First-principles data

With r²SCAN+rVV10, we obtain for Ge1 Mg1 Na5 Sb1 (space group P-6m2) a cell volume per atom of 26.1 Å³ per atom.
Calculations on Mg1 Rh3 (space group Imm2) with r²SCAN yield a cell volume per atom of 14.1 Å³ per atom.
Calculations on Pt6 Rb7 Sb4 (space group R-3m) with r²SCAN yield a cell volume per atom of 30.5 Å³ per atom.
With r²SCAN, we obtain for Co2 Na2 O5 Zn1 (space group Cm) a cell volume per atom of 9.4 Å³ per atom.
Calculations on RbNaO (space group P4/nmm) with GGA-PBE yield a cell volume per atom of 18.8 Å³ per atom.
Calculations on Li1 Mo1 Se2 (space group F-43m) with r²SCAN yield a cell volume per atom of 17.5 Å³ per atom.
Calculations on Al1 Pt4 Si1 (space group R-3m) with r²SCAN yield a cell volume per atom of 15.7 Å³ per atom.
With r²SCAN+rVV10, we obtain for RbNi2AlO6 (space group P-31m) (no spin) a cell volume per atom of 13.4 Å³ per atom.